{"compound": "C interstitial near the nitrided SiO2/4H-SiC interface on the polar faces", "system": "0.6 Å into the amorphous SiO2 from interface 2, the C face, (000-1), of 4H-SiC against nitrided SiO2, bonded to 2 C at charge +2, bonded to 1 C + 3 Si at charge -2, Fermi level at the VBM of 4H-SiC, against graphite", "method": "HISS", "remark": "one site in one model; its depth differs with its charge; not checked against measurements", "formation energy of the defect with charge q = -2 [eV]": 10.20}
{"compound": "Cl substituting for Si at the coincidence interface of Si-terminated NiSi2(111) with Si-terminated 3C-SiC(111)", "system": "one solute atom per 1.13 nm², matched at 9:13 surface cells, rotated by 13.9°, SiC strained by 2.9% and 2.9%", "method": "r²SCAN", "remark": "this method missed its lab check; an idealized interface, with no sites tried inside the SiC; the conductor would break within itself first; includes a transfer of charge that parted faces wouldn't have", "effect of solute on work of separation, per solute atom, Rice-Wang (positive = cohesion-enhancing, negative = embrittling), SiC-side fracture surface carrying the solute [eV]": -3.35, "change in ideal work of separation per unit area on solute segregation, solute remaining on the SiC surface [J/m2]": -0.47}